Calculated properties

compound  symmetry  system  theory  remark  electron band mass [m_e]
rhombohedral Bi2Se3  -  isolated sheet, 2-layer  r²SCAN+D3(BJ)  -  0.12
ordered Ga0.5Al0.5Sb  Cm, No. 8  -  PBE+D3(BJ)  -  0.05
In2GaAsP2  Cc, No. 9  -  r2SCAN  -  0.07
Sc2Ge2Se2S3  P3m1, No. 156  -  LDA  -  0.34
BiSbSe2Te  R3m  -  TPSS  -  0.12
Cs2H2SeSO8  Pc, No. 7  -  PBEsol  -  0.87
GeSi2O6  C222, No. 21  -  r2SCAN  -  0.53
BiSbTe3  Cm, No. 8  isolated sheet, 2-layer  PBEsol+D3  -  0.09
AgSbS3  C2/m, No. 12  -  MS2  -  0.27
ZrPt2Se2S4  -  isolated sheet  r2SCAN  -  0.85
ordered Cd0.25Zn0.75Se0.25S0.25Te0.5  Cm, No. 8  -  r2SCAN  -  0.13
1T-HfS2  P-3m1, No. 164  isolated sheet, layer count 1  GLLB-SC  -  0.46
ordered HfS0.5Se1.5  Pm, No. 6  -  rev-vdW-DF2  -  0.43
tungsten sulfide WS2  P63/mmc, No. 194  -  PBEsol  -  0.49
Au4O3S3  C2  -  LDA  doubtful: the gap is so narrow that the bands may be inverted  0.52
TiBr2Cl2  C2  -  r²SCAN+D3(BJ)  -  4.42
CdZn2SeTe2  P3m1, No. 156  -  PBEsol  doubtful: the gap is so narrow that the bands may be inverted  0.05
ordered Sb2Se1.5Te1.5  C2/m, No. 12  isolated sheet, 2-layer  PBE+D3(BJ)  -  0.10
cesium potassium gallium chloride Cs2KGaCl6  F-43m, No. 216  -  PBE+D4  -  0.51
K3B2Ta2NbO12  Amm2, No. 38  -  PBE  -  0.61
ordered W0.5Mo0.5Se2  Pmma, No. 51  -  PBE+D3(BJ)  doubtful  0.65
InGaScAlO6  Cm, No. 8  -  PBE  -  0.35
HfZrS4  C2/m  sheet, 1 layer  PBE+D3(BJ)  doubtful  0.47
Hf3Zr2S10  C2/m  -  PBE+D3(BJ)  doubtful  0.60
AgP2SbSe6  C2, No. 5  -  r²SCAN+D3(BJ)  -  0.66
ordered Sc0.25In0.25Al0.5N  Pm, No. 6  -  LDA  -  0.27
ordered K2.5Na0.5SbO4  P2, No. 3  -  PBEsol  -  0.42
Al6As3Sb2P  Cm  -  PBE  doubtful  0.32
CsScMoWO8  P3m1, No. 156  -  PBE  -  1.27
scandium aluminum nitride Sc2AlN3  C2/m, No. 12  -  PBEsol  -  0.27
PbGeBr2I2  P2/m, No. 10  -  rVV10  -  0.34
AgAlSeS  I212121, No. 24  -  LDA  -  0.16